When PtGaTe3 (space group R-3) (no spin) is calculated with r2SCAN+rVV10, the calculated energy gap is 0.00 eV.

When CuAl2PN4 (space group Pnma, #62) is calculated with DFT-r2SCAN, the calculated energy gap is 2.40 eV.

We ran DFT-r2SCAN on TbInSiO5 (space group C2/c, #15) (remark: 4f levels left out) and found that its calculated energy gap is 3.41 eV.

When pyrochlore Mn2Sc2O7 is calculated with DFT-HSE06, the calculated energy gap is 3.01 eV.

When Bi2CuO6 (space group P2_1/c, #14) is calculated with DFT-r2SCAN, the calculated energy gap is 0.00 eV.

When Sr4Mo4O11 (space group Pba2) is calculated with DFT-r2SCAN, the calculated energy gap is 0.33 eV.

Measurements on BaCuTeF (P4/nmm) find a band gap of 2.3 eV (298 K, bulk sample). We ran DFT-HSE06 on BaCuTeF (space group P4/nmm) and found that its calculated energy gap is 1.94 eV.

We ran r2SCAN+rVV10 on IrSbTe (space group Pmn2_1, #31) (spin-restricted) and found that its calculated energy gap is 0.06 eV.

When BeThN2 (space group I-42d) is calculated with DFT-HSE06, the calculated energy gap is 2.26 eV.

We ran DFT-HSE06 on Zr3P6O17F8 (space group P2_1/m, #11) and found that its calculated energy gap is 6.06 eV.

When MgSnSiO5 (space group Pnnm, #58) is calculated with r2SCAN+rVV10, the calculated energy gap is 2.78 eV.

We ran DFT-PBEsol on Mg2Ta3Be12C10 (space group P4/mmm, #123) and found that its calculated energy gap is 0.00 eV.